θ-CuAl2 symmetric tilt grain boundary (112)[1-10] with substitutional Mg on Al sites, GB solute coverage = 1.21 atoms nm⁻² / PBEsol (remark: not checked against measurements; may include another fault beside the boundary; a lower structure may exist) / segregation energy from the same sort of site in bulk CuAl2 (negative if bound) at the most stable site -0.38 eV